Computed values

Ga₈NP₇ (R3), neutral gallium antisite on the phosphorus site (Ga_P) (site 3 of 3), 32-atom cell by r2SCAN+rVV10 → calculated E_LUMO − E_HOMO 0.017 eV
BiSbOS2 (P4/nmm), P substituting for S (1-fold site), 12.5% P by DD-r2SCANH (remark: doubtful) → calculated E_LUMO − E_HOMO 0.000 eV, cell spin magnetic moment 0.500 Bohr magnetons, highest spin moment of any atom 0.120 Bohr magnetons